First-principles data

When the reaction O-Hf(NEtMe)(OH)2* + H2O → O-Hf(OH)3* + HNEtMe (co-reactant's ligand exchange; following O-H* + Hf(NEtMe)4 → O-Hf(NEtMe)3* + HNEtMe and then O-Hf(NEtMe)3* + H2O → O-Hf(NEtMe)2(OH)* + HNEtMe and then O-Hf(NEtMe)2(OH)* + H2O → O-Hf(NEtMe)(OH)2* + HNEtMe; the grafted Hf is bonded to one O and one OH of the surface) on SiO₂(101) surface (α-cristobalite) bearing 4.9 OH/nm² as single silanols (1.63 nm² supercell) is calculated with HSE06-D3(BJ)//r2SCAN+rVV10 (remark: not checked against measurements), the adsorption energy before reaction (negative if bound) is -0.62 eV, the reaction energy (from the separated reactants to the separated products) is -0.51 eV, the reaction energy (from the separated reactants to the adsorbed products, before desorption) is -1.52 eV and the desorption energy of the gaseous product is 1.01 eV.
We ran RPBE//r2SCAN+rVV10 on the etch step I(g) → I (on its neighbour Si), with the surface's Si-Si parted (the first reaction of I• near the Si-Si chain bond of (*Si)(*SiH)2SiI) on Si(110), with one H on each top Si atom (1.25 nm² cell) (remark: not checked against measurements; without the halogen atom's spin-orbit coupling) and found that its adsorption energy before reaction (negative if bound) is -0.16 eV and its reaction energy (from the separated reactants to the product) is -0.03 eV.